Computed values

compound  space group  case  theory  NQCC of ¹¹⁵In [MHz]  integrated spin magnetization in the atom's Voronoi volume [electrons]
bixbyite In2O3  Ia-3  Tc on In's site, charge +2, spin 1, on the In site with 6 O at a mean 2.19 Å, about C2 symmetry, nucleus: In with 6 O at 2.15 to 2.34 Å, 3.4 Å from the atom with the most spin, mean of 2 alike  DD-PBE0 on HSE06 geometries  199  0.007